{"compound": "ZrTa7Co2Ni2", "space_group": "Cmm2, orthorhombic", "method": "SOGGA11", "remark": "doubtful: it includes the strain energy of another functional's geometry", "enthalpy of mixing ΔH_mix from the Cmme end members Ta4CoNi and Zr4CoNi [meV/atom]": 7.035}